Computed values

According to MACE-MPA-0 (machine-learned potential), TaTiO4 [P-421m] has an elastic constant C44 of 77.54 GPa, a Voigt-Reuss-Hill Poisson ratio ν_VRH of 0.325, a longitudinal wave velocity of the polycrystalline aggregate of 6.481 km/s, a vt (polycrystal) of 3.301 km/s and an elastic Debye temperature θD of 488.1 K.
According to PET-OMAD-S+D3(BJ) (machine-learned potential), tetragonal Zn6S5Se [P-4m2] has an elastic constant C44 of 45.08 GPa, a Voigt-Reuss-Hill Poisson ratio ν_VRH of 0.321, a longitudinal wave velocity of the polycrystalline aggregate of 5.165 km/s, a vt (polycrystal) of 2.655 km/s and an elastic Debye temperature θD of 330.8 K.
At the PET-OMat-S (machine-learned potential) level, rhombohedral In2CN [R-3m] (in the Sc2CN lattice) shows an elastic constant C44 of 101.8 GPa, a Voigt-Reuss-Hill Poisson ratio ν_VRH of 0.296, a longitudinal wave velocity of the polycrystalline aggregate of 6.442 km/s, a vt (polycrystal) of 3.469 km/s and an elastic Debye temperature θD of 500.9 K.
At the PBEsol level, tetragonal Ga2AsSb [P-4m2] (in the In2AsSb lattice) (remark: doubtful) shows an elastic constant C44 of 27.83 GPa, a Voigt-Reuss-Hill Poisson ratio ν_VRH of 0.039, a longitudinal wave velocity of the polycrystalline aggregate of 3.400 km/s, a vt (polycrystal) of 2.355 km/s and an elastic Debye temperature θD of 241.7 K.
At the MACE-MPA-0 (machine-learned potential) level, tetragonal Sr2PbTiO6 [P4/mmm] shows an elastic constant C44 of 62.41 GPa.
At the Stillinger-Weber (force field) level, Cd2Zn2S3Se [P3m1] shows an elastic constant C44 of 36.96 GPa.
According to SevenNet-l3i5 (machine-learned potential), trigonal ZrTaC [P3m1] (remark: doubtful: the cell is unstable against strain in DFT) has an elastic constant C44 of 57.30 GPa, a Voigt-Reuss-Hill Poisson ratio ν_VRH of 0.319, a longitudinal wave velocity of the polycrystalline aggregate of 5.246 km/s, a vt (polycrystal) of 2.707 km/s and an elastic Debye temperature θD of 360.9 K.
At the PBE level, trigonal K2Ge2PSb [P3m1] (remark: doubtful) shows an elastic constant C44 of 16.17 GPa, a Voigt-Reuss-Hill Poisson ratio ν_VRH of 0.360, a longitudinal wave velocity of the polycrystalline aggregate of 3.389 km/s, a vt (polycrystal) of 1.586 km/s and an elastic Debye temperature θD of 171.9 K.